Calculated properties

Formula; Symmetry; Case; Theory; Remark; Principal ¹⁷⁷Hf hyperfine value (smallest in size) [MHz]; Principal ¹⁷⁷Hf hyperfine value (middle in size) [MHz]; Principal ¹⁷⁷Hf hyperfine value (largest in size) [MHz]
hafnium oxide; Pca2_1; vacancy–N complex (VO–NO), charge 0, spin 1/2, on the O site with 3 Hf at a mean 2.10 Å and the O site with 4 Hf at a mean 2.18 Å, about C1 symmetry, nucleus: Hf with 5 O at 2.03 to 2.24 Å and 1 N at 2.07 Å, 3.94 Å from the atom with the most spin; hybrid DFT (HSE06); "hardly checked against measurements for such a metal; the electron may be partly the host's own; the orbital term is left out, and may be large; the isotropic part lacks core polarization"; 23.1; 25.5; 41.7